DFT results

compound  symmetry  case  theory  remark  work function [eV]  observed
titanium selenide TiSe₂  -  Sb_Ti in a sheet, doped with 25% antimony, biaxially strained in-plane by +3%  PBEsol+SOC  -  5.35  -
CrB-type ScSi(001)  Cmcm, No. 63  film thickness 9.1 Å  PBEsol  -  3.83  -
SbGaSe₂Te  C2/m, No. 12  sheet, number of layers: 1  r²SCAN+rVV10  -  5.42  -
B1 ZrN(001)  -  film thickness 11.4 Å  r2SCAN  doubtful  2.14  ZrN (Fm-3m): work function = 3.9 eV
nickel chromium telluride NiCr₂Te₄  C2/m, No. 12  (001) surface, film thickness 17.9 Å  r2SCAN  doubtful  4.77  -
intermetallic CoAl  -  (110) film, around 10 angstroms thick, outermost aluminum swapped out for titanium  PBEsol  -  4.72  -
intermetallic TiAl₂(010)  Cmmm, No. 65  film thickness 18.1 Å  PBEsol  -  4.33  -
Zr2Fe  I4/mcm  (101) surface, 10.4 Å film  LDA  -  4.03  -